DFT results

Crystal	Symmetry	Theory	Net moment [μB per atom]
monoclinic Hf₂NbC₂	C2/c, No. 15	PBEsol	0.00